Formula	Space group	Functional	Occupation n_3d per Sc atom	Centre of gravity of the occupied Sc 3d states with respect to the Fermi energy [eV]	Occupation n_4d per Ru atom	Centre of gravity of the occupied Ru 4d states with respect to the Fermi energy [eV]
Ru₃MgSc₄	P4/mmm	r2SCAN meta-GGA	1.8	-1.78	7.6	-1.85